Ag5Pt4Ni in Pmmm by LDA => lowest zone-center optical phonon frequency (negative if imaginary) 18.13 cm-1
V3Pb in Cmcm by HSE => lowest zone-center optical phonon frequency (negative if imaginary) 72.13 cm-1
CdMnSSe in Pmm2 by SevenNet-l3i5 (machine-learned potential) => lowest zone-center optical phonon frequency (negative if imaginary) 33.55 cm-1
WCo4Al in F-43m by HSE (remark: doubtful) => lowest zone-center optical phonon frequency (negative if imaginary) -283.4 cm-1
Mg2MoN3 in C2/c by SevenNet-l3i5 (machine-learned potential) => lowest zone-center optical phonon frequency (negative if imaginary) 93.61 cm-1
Co3CuNi4 in Cm by EAM (force field) => lowest zone-center optical phonon frequency (negative if imaginary) 96.22 cm-1
Pt3Ni5 in I-4m2 by PET-OMat-S (machine-learned potential) => lowest zone-center optical phonon frequency (negative if imaginary) 88.66 cm-1
InGaSb2 in P3m1 by r²SCAN => lowest zone-center optical phonon frequency (negative if imaginary) 33.00 cm-1
Ra2Sr2SiGe in P-4m2 by PET-MAD-S 1.6 (machine-learned potential) => lowest zone-center optical phonon frequency (negative if imaginary) 44.39 cm-1
Al3Mo2Cu in P4/mmm by GGA-PBEsol => lowest zone-center optical phonon frequency (negative if imaginary) 95.11 cm-1
Sc2TaFe in Imm2 by HSE => lowest zone-center optical phonon frequency (negative if imaginary) 115.7 cm-1
Ti3Co2Cu2 in I4/mmm by MACE-MPA-0 (machine-learned potential) => lowest zone-center optical phonon frequency (negative if imaginary) 102.7 cm-1